Simulation summary

NiPtF₆ (space group R3̄) by PBEsol (remark: doubtful: the cell and its end members may not have kept one structure) -> mixing enthalpy with respect to R3̄c PtF₃ and R3̄c NiF₃ -150.7 meV/atom